First-principles data

Formula	Space group	Case	Method	Remark	Result
BaCu$_2$B$_2$	I4/mmm	-	MACE-MPA-0 (machine-learned potential)	without LO-TO splitting	highest phonon wavenumber at q = 0 (without LO–TO splitting) 371 1/cm
MgTiAg$_4$	Cmmm	-	HSE	-	formation enthalpy -0.03 eV per atom
Mg$_2$Al$_2$O$_5$	Ima2	-	r²SCAN	-	density 3.485 g/cm3; mean distance to the closest neighbouring atom 1.833 Å; lattice constant a 13.15 Å; unit-cell edge length b 5.154 Å; unit-cell parameter c 5.132 Å; average distance from the Mg site to its 7 nearest neighbors 2.254 Å
ordered Ta$_{0.5}$Nb$_{0.5}$P	Pmm2	under biaxial strain of +1.5% in the (010) plane, other dimensions fixed	HSE12s	-	calculated band-gap energy 0.00 eV
lithium hexafluorotitanate (Li$_2$TiF$_6$)	P-31m	-	SevenNet-0 (machine-learned potential)	-	lowest optical phonon frequency at Γ (imaginary shown as negative) 151.3 1/cm
copper(I) chromite (CuCrO$_2$)	Cmcm	-1.5% [100] uniaxial strain	PET-OMat-S (machine-learned potential)	-	largest normal-mode wavenumber at the simulation cell's Brillouin-zone center 732.3 1/cm
SrCaPt$_2$Zn	Imm2	-	AM05	-	mean atomic volume 21.8 Å³/atom
Nb2GaAl3	R-3m	at 3 GPa	MACE-MPA-0 (machine-learned potential)	without LO-TO splitting	highest phonon wavenumber at q = 0 (without LO–TO splitting) 546 1/cm
ordered BeZn$_2$S$_{2.5}$Se$_{0.5}$	P3m1	-	GGA-PBEsol	-	lowest optical phonon frequency at Γ (imaginary shown as negative) 41.86 1/cm; ε$_∞$ (isotropic average) 6.033; zero-frequency electronic refractive index (directional average) 2.456; Δn (n$_e$ − n$_o$) 0.031
TiRuSi	Pnma	-	LDA	-	calculated band-gap energy 0.00 eV
ordered Sr$_{0.5}$Ca$_{0.5}$Ir$_2$Ge$_2$	Cmmm	(001)-plane biaxial strain: +1%	PBEsol+SOC	-	calculated band-gap energy 0.00 eV
BiInSe$_3$	R3m	external pressure of 3 GPa	HSE06+D3(BJ)	-	calculated lowest direct bandgap 0.952 eV